Formula	Symmetry	System	Method	E_vac − E_VBM [eV]
Ba5Se4S	Immm	(010) surface, ending in Ba5Se4S over Ba5Se4S, from the bulk band edges	r²SCAN+rVV10	4.61